First-principles data

With HSE06 with independent particles, we obtain for double perovskite Ba2MnMoO6 an electronic permittivity by independent particles on HSE06's bands of 4.84 and an absorption coefficient at 193 nm on HSE06's bands of 37.65 per μm.

Calculations on MgMo3S4 (space group P-1) with HSE06 with independent particles yield an electronic permittivity by independent particles on HSE06's bands of 11.60 and an absorption coefficient at 248 nm on HSE06's bands of 105.79 per μm.

Calculations on MgHg2CdSe4 (space group I-42m) with HSE06 with independent particles yield an electronic permittivity by independent particles on HSE06's bands of 6.50 and an absorption coefficient at 248 nm on HSE06's bands of 40.98 per μm.

Calculations on cubic MgCr2Se4 (space group Fd-3m) with HSE06 with independent particles yield an electronic permittivity by independent particles on HSE06's bands of 7.52 and an absorption coefficient at 193 nm on HSE06's bands of 93.30 per μm.